DFT results

HSE06 run on aluminum nitride, Br incorporated on the N sublattice, μi = μi(pure element) for every species (remark: not checked against measurements) finished: ΔHf (EF = E_VBM + Eg/2) = 5.14 eV, most stable charge state with the Fermi level at midgap = 2 e, charge-state +2 formation energy (EF at the VB maximum) = -0.46 eV
HSE06 run on V_O in a-In-Zn-O (In:Zn = 1:5), 11-site average, local environment of the O site: 4 Zn (remark: a learned potential made the glass; not checked against measurements) finished: lowest single-hop migration barrier of the vacancy in charge state +2 = 0.75 eV